Calculated properties

r²SCAN+DMFT at 600 K with a fixed double counting gives Co5Ru3 in Cmmm, #65 (remark: with mostly assumed scattering) a paramagnetic-state electron thermal conductivity at 600 K from dynamical mean-field theory of 62.3 W/m·K.

r²SCAN+DMFT at 600 K with a fixed double counting gives Tc7Ni9 in I4/mmm, #139 (remark: with mostly assumed scattering) a paramagnetic-state electron thermal conductivity at 600 K from dynamical mean-field theory of 48.9 W/m·K.

r²SCAN+DMFT at 600 K with a fixed double counting gives LiPd7 in Fm-3m, #225 (remark: with mostly assumed scattering) a paramagnetic-state electron thermal conductivity at 600 K from dynamical mean-field theory of 79.8 W/m·K.

r²SCAN+DMFT at 600 K with a fixed double counting predicts that Fe3Al8 in C2/c, #15 (remark: with mostly assumed scattering) has a paramagnetic-state electron thermal conductivity at 600 K from dynamical mean-field theory of 10.7 W/m·K.

r²SCAN+DMFT at 600 K with a fixed double counting predicts that Co9Si4B2 in I-42m, #121 (remark: with mostly assumed scattering) has a paramagnetic-state electron thermal conductivity at 600 K from dynamical mean-field theory of 15.7 W/m·K.

r²SCAN+DMFT at 600 K with a fixed double counting predicts that Gd4Co3Ga16 in P4/mmm (remark: with mostly assumed scattering) has a paramagnetic-state electron thermal conductivity at 600 K from dynamical mean-field theory of 15.5 W/m·K.

r²SCAN+DMFT at 600 K with J = 0.4 eV and a fixed double counting gives HfFeGe in P-62m (j: 0.4, double counting: fixed, bands: r2scan, kelvin: 600) (remark: with mostly assumed scattering) a paramagnetic-state electron thermal conductivity at 600 K from dynamical mean-field theory of 9.4 W/m·K.

r²SCAN+DMFT at 600 K with a fixed double counting predicts that Co2CuGe2 in Pmma (remark: with mostly assumed scattering) has a paramagnetic-state electron thermal conductivity at 600 K from dynamical mean-field theory of 38.5 W/m·K.

r²SCAN+DMFT at 600 K with a fixed double counting predicts that Co5Os3 in Cmmm, #65 (remark: with mostly assumed scattering) has a paramagnetic-state electron thermal conductivity at 600 K from dynamical mean-field theory of 55.6 W/m·K.

r²SCAN+DMFT at 600 K with no U on the anions and a fixed double counting predicts that Nd2CoN3 in Immm (double counting: fixed, bands: r2scan, kelvin: 600) (remark: with mostly assumed scattering) has a paramagnetic-state electron thermal conductivity at 600 K from dynamical mean-field theory of 10.6 W/m·K.

r²SCAN+DMFT at 600 K with a fixed double counting gives V7Pt in Im-3m (remark: with mostly assumed scattering) a paramagnetic-state electron thermal conductivity at 600 K from dynamical mean-field theory of 45.7 W/m·K.

r²SCAN+DMFT at 600 K with a fixed double counting predicts that Sc5ZrCo4 in P4/mmm, #123 (double counting: fixed, bands: r2scan, kelvin: 600) (remark: with mostly assumed scattering) has a paramagnetic-state electron thermal conductivity at 600 K from dynamical mean-field theory of 19.9 W/m·K.

r²SCAN+DMFT at 600 K gives NdNiO2 in P4/mmm, #123 (remark: with mostly assumed scattering) a paramagnetic-state electron thermal conductivity at 600 K from dynamical mean-field theory of 5.2 W/m·K.

r²SCAN+DMFT at 600 K with a fixed double counting predicts that V3Mn3Si2 in R3m (double counting: fixed, bands: r2scan, kelvin: 600) (remark: with mostly assumed scattering) has a paramagnetic-state electron thermal conductivity at 600 K from dynamical mean-field theory of 10.4 W/m·K.

r²SCAN+DMFT at 600 K with a fixed double counting predicts that Heusler Fe2CrAl has a paramagnetic-state electron thermal conductivity at 600 K from dynamical mean-field theory of 8.9 W/m·K.

r²SCAN+DMFT at 600 K with a fixed double counting predicts that Sc3Co2In4 in P-6 (remark: with mostly assumed scattering) has a paramagnetic-state electron thermal conductivity at 600 K from dynamical mean-field theory of 14.1 W/m·K.

r²SCAN+DMFT at 600 K with a fixed double counting gives FeCo3B4 in Pm, #6 (remark: with mostly assumed scattering) a paramagnetic-state electron thermal conductivity at 600 K from dynamical mean-field theory of 7.5 W/m·K.

r²SCAN+DMFT at 600 K with a fixed double counting predicts that HfCoSi in Pnma, #62 (remark: with mostly assumed scattering) has a paramagnetic-state electron thermal conductivity at 600 K from dynamical mean-field theory of 12.3 W/m·K.

r²SCAN+DMFT at 600 K gives RuSb2O6 in P42/mnm (remark: with mostly assumed scattering) a paramagnetic-state electron thermal conductivity at 600 K from dynamical mean-field theory of 2.1 W/m·K and a S²σ (paramagnetic, DMFT, T = 600 K) of 15.2 μW/(cm K²).

r²SCAN+DMFT at 600 K with a fixed double counting predicts that Fe2Ga3Ge in Fd-3m, #227 (remark: with mostly assumed scattering) has a paramagnetic-state electron thermal conductivity at 600 K from dynamical mean-field theory of 10.4 W/m·K.

r²SCAN+DMFT at 600 K with a fixed double counting predicts that Co2GaAl in P4/mmm, #123 (remark: with mostly assumed scattering) has a paramagnetic-state electron thermal conductivity at 600 K from dynamical mean-field theory of 36.1 W/m·K.

r²SCAN+DMFT at 600 K with J = 0.3 eV and a fixed double counting predicts that Fe3Co5 in Cmmm, #65 (j: 0.3, double counting: fixed, bands: r2scan, kelvin: 600) (remark: with mostly assumed scattering) has a paramagnetic-state electron thermal conductivity at 600 K from dynamical mean-field theory of 58.8 W/m·K.

r²SCAN+DMFT at 600 K with a fixed double counting predicts that Co2TiSi in Fm-3m (remark: with mostly assumed scattering) has a paramagnetic-state electron thermal conductivity at 600 K from dynamical mean-field theory of 11.2 W/m·K.

r²SCAN+DMFT at 600 K with a fixed double counting gives NbMn in Pm-3m, #221 (remark: with mostly assumed scattering) a paramagnetic-state electron thermal conductivity at 600 K from dynamical mean-field theory of 53.9 W/m·K.

r²SCAN+DMFT at 600 K with a fixed double counting predicts that MnCo3B4 in Pm (remark: with mostly assumed scattering) has a paramagnetic-state electron thermal conductivity at 600 K from dynamical mean-field theory of 9.4 W/m·K.

r²SCAN+DMFT at 600 K with a fixed double counting predicts that theta-Fe4Al13 in C2/m, #12 (remark: with mostly assumed scattering) has a paramagnetic-state electron thermal conductivity at 600 K from dynamical mean-field theory of 6.8 W/m·K.

r²SCAN+DMFT at 600 K with a fixed double counting gives Nd5CoTe2 in I4/mcm, #140 (double counting: fixed, bands: r2scan, kelvin: 600) (remark: with mostly assumed scattering) a paramagnetic-state electron thermal conductivity at 600 K from dynamical mean-field theory of 9.8 W/m·K.

r²SCAN+DMFT at 600 K gives CrWO4 in Cmmm, #65 (remark: with mostly assumed scattering) a paramagnetic-state electron thermal conductivity at 600 K from dynamical mean-field theory of 13.9 W/m·K and a S²σ (paramagnetic, DMFT, T = 600 K) of 18.2 μW/(cm K²).

r²SCAN+DMFT at 600 K with a fixed double counting gives HfCoGa in P-62m (remark: with mostly assumed scattering) a paramagnetic-state electron thermal conductivity at 600 K from dynamical mean-field theory of 18.2 W/m·K.

r²SCAN+DMFT at 600 K with a fixed double counting gives VMnCoGa in P-43m, #215 (remark: with mostly assumed scattering) a paramagnetic-state electron thermal conductivity at 600 K from dynamical mean-field theory of 7.4 W/m·K.